DFT results

CaAl₂Te₄ (space group R3̄m, rhombohedral) / r²SCAN+rVV10 / shear modulus: 16 GPa / Young's modulus: 39 GPa
CaMgCu₂P₂ (space group P3̄m1, trigonal) / r²SCAN+rVV10 / bulk modulus: 88 GPa
KScTe₂ (space group R3̄m, rhombohedral) / r²SCAN+rVV10 / shear modulus: 22 GPa / Young's modulus: 55 GPa
MoSe₂ (space group P6̄m2, hexagonal) / r²SCAN+rVV10 / energy of formation: -0.73 eV/atom; vs experiment: MoSe2 (P63/mmc): formation enthalpy = -234.4 kJ/mol (298 K, fluorine combustion calorimetry)
Ag₃₁CuS₁₆(102) surface (space group Amm2, orthorhombic) / r2SCAN / surface energy: 0.32 J/m2
Ta₂MoBSb (space group Cmcm, orthorhombic) / r²SCAN+rVV10 / volume: 16.6 Å³/atom
CoNi₂OsIr₄Pt₂ (space group P4/mmm, tetragonal) / r2SCAN (remark: the magnetic order is undecided) / largest atomic moment: 2.21 μB / magnetisation: 0.00 T / size of the spin polarisation at Fermi level: 0.00 % / lead of parallel spins over the best other order: -11 meV per magnetic atom
ordered Ge₀.₁₂₅Si₀.₈₇₅(101̄0) surface (space group P6₃mc, hexagonal) / r2SCAN / surface energy: 1.24 J/m2
ErCuO₂ (space group I4₁/amd, tetragonal) / HSE06 (remark: 4f levels left out) / calculated band gap: 1.33 eV
Cs4ZnSe4 (space group P21/m) / r²SCAN+rVV10 / net moment: 0.00 μB/atom
Mn2Co8Ir10B (space group R-3m) / r2SCAN / bulk modulus: 254 GPa
Zn₆Ti₁₃O₃₂ (space group R3, rhombohedral) / HSE06 / net moment: 0.00 μB/atom
HgGa2SnP4 (space group I-4) / r²SCAN+rVV10 / shear modulus: 44 GPa / Young's modulus: 111 GPa
Ga₂GeS (space group P4̄m2, tetragonal) / r2SCAN / density: 4.56 g/cm³ / energy above competing phases: 41 meV/atom / cohesive energy: 3.46 eV/atom
Ni₃MnO₆ (space group R3, rhombohedral) / r²SCAN+U / energy above competing phases: 26 meV/atom
LiCd₂Zn₂AlS₆ (space group P1, triclinic), gap: HSE06, wavelength: 589, thickness: 500 / r2SCAN / calculated Kane energy of the transition across the least direct gap: 6.01 eV
W7S30 (space group P1) / HSE06+D3 / calculated band gap: 2.40 eV
NiCu7Al6 (space group R-3m) / r2SCAN / net moment: 0.00 μB/atom
CdBe₃Se₄(102) surface (space group I4̄2m, tetragonal) / r²SCAN+rVV10 / surface energy: 0.56 J/m2
BSe (space group Cmc21), (010) surface / r²SCAN+rVV10 / surface energy: 0.58 J/m2
SrCaSi (space group Pnma, orthorhombic) / r2SCAN / binding energy of a hydrogen-like donor: 8.5 meV / orbital radius of a hydrogen-like donor: 33.3 Å / static permittivity that screens a point charge: 24.5
Bi₂Po₃ (space group C2/m, monoclinic) / r²SCAN+D4 / shear modulus: 14 GPa / Young's modulus: 35 GPa
Ac₂O₃ (space group P3̄m1, trigonal) / r2SCAN / net moment: 0.00 μB/atom
Be₃Ga₄AlSi₃BN₁₂ (space group Pc, monoclinic) / a calculation of effective masses (r²SCAN on HSE06's structure, without spin-orbit coupling) / density-of-states mass of the electrons: 0.40 mₑ / density-of-states mass of the holes: 2.05 mₑ / mean hole mass: 1.64 mₑ / electrons' least distance to the next band, among the states near their edge: 0.44 eV / electron mass in the lightest direction: 0.39 mₑ / electron mass in the heaviest direction: 0.43 mₑ